Calculated properties

Formula; Symmetry; System; Theory; Result
Ca/h-BN free-standing monolayer with a pentagon-heptagon grain boundary, tilt angle 21.8°, homoelemental B-B bonds (one Ca atom); -; adsorbed from above; r²SCAN+rVV10; "Bader partial charge of calcium 0.76 e; Hirshfeld moment on Ca 0.64 Bohr magnetons; total spin moment of the cell 0 Bohr magnetons; shortest Ca–N distance d_min 2.59 Å; shortest Ca–B distance d_min 2.72 Å"
one Ca adatom on Stone-Wales-defective free-standing graphene; -; at the site where it adsorbs; r²SCAN+rVV10; "Bader partial charge of calcium 1.44 e; Hirshfeld moment on Ca 0.00 Bohr magnetons; total spin moment of the cell 0 Bohr magnetons; shortest Ca–C distance d_min 2.33 Å"
cubic Ir; Fm-3m; calcium on an iridium site at a coherent twin boundary (CTB) on (111); DFT-r2SCAN; "Bader charge of Ca at the site nearest the fault plane 1.20 e; shortest interatomic distance from Ca at the site adjacent to the fault plane (closest site) 2.774 Å; Bader charge of Ca far from the fault 1.20 e; Ca nearest-neighbour distance far from the fault plane 2.762 Å; relaxation volume far from the fault 5.8 Å3"